{"compound": "HfCoGa", "space_group": "P-62m", "system": "(11-21) surface plane", "method": "r²SCAN", "remark": "on the HfCo side of (11−21), next to Co and Hf", "kinetic barrier to dissociation of surface-bound N2 with the r2SCAN meta-GGA [eV]": 1.11, "transition-state energy E_TS for dissociative adsorption of N2 (r²SCAN) [eV]": -0.37}
{"compound": "Li24NiZn7P4", "space_group": "P3m1", "system": "(0001) surface plane", "method": "r²SCAN", "remark": "on the first side of (0001), next to Li and Ni", "kinetic barrier to dissociation of surface-bound N2 with the r2SCAN meta-GGA [eV]": 0.88}
{"compound": "Y12RuGe8Si3", "space_group": "Amm2", "system": "(001) surface plane", "method": "r²SCAN", "remark": "on the second side of (001), next to Ru and Y", "kinetic barrier to dissociation of surface-bound N2 with the r2SCAN meta-GGA [eV]": 1.13, "r2SCAN dissociative adsorption energy of N2 (adjacent fragments) [eV]": -2.00}
{"compound": "Tm2Ru2Sn", "space_group": "C2/c", "system": "(11-1) surface plane", "method": "r²SCAN", "remark": "on (11−1), next to Ru and Tm", "kinetic barrier to dissociation of surface-bound N2 with the r2SCAN meta-GGA [eV]": 0.99, "transition-state energy E_TS for dissociative adsorption of N2 (r²SCAN) [eV]": -0.79, "r2SCAN dissociative adsorption energy of N2 (adjacent fragments) [eV]": -2.09}
{"compound": "SrLa2Ge2Si", "space_group": "Cmcm", "system": "(010) surface", "method": "r²SCAN", "remark": "on (010), next to La and Si", "kinetic barrier to dissociation of surface-bound N2 with the r2SCAN meta-GGA [eV]": 0.45, "transition-state energy E_TS for dissociative adsorption of N2 (r²SCAN) [eV]": -0.70, "r2SCAN dissociative adsorption energy of N2 (adjacent fragments) [eV]": -2.73}
{"compound": "CrMn7Si2B3", "space_group": "Pmmn", "system": "(001) surface plane", "method": "r²SCAN", "remark": "on the Mn side of (001), next to Cr and Mn", "kinetic barrier to dissociation of surface-bound N2 with the r2SCAN meta-GGA [eV]": 0.63, "r2SCAN dissociative adsorption energy of N2 (adjacent fragments) [eV]": -1.94}
{"compound": "YNi4Si", "space_group": "Cmmm", "system": "(110) surface plane", "method": "r²SCAN", "remark": "on the YNi side of (110), nearest to Ni", "kinetic barrier to dissociation of surface-bound N2 with the r2SCAN meta-GGA [eV]": 1.46, "transition-state energy E_TS for dissociative adsorption of N2 (r²SCAN) [eV]": -0.44, "r2SCAN dissociative adsorption energy of N2 (adjacent fragments) [eV]": -1.16}
{"compound": "La2Ru2Sn", "space_group": "C2/c", "system": "(11-1) surface plane", "method": "r²SCAN", "remark": "on (11−1), next to La and Ru", "kinetic barrier to dissociation of surface-bound N2 with the r2SCAN meta-GGA [eV]": 1.46, "r2SCAN dissociative adsorption energy of N2 (adjacent fragments) [eV]": -2.42}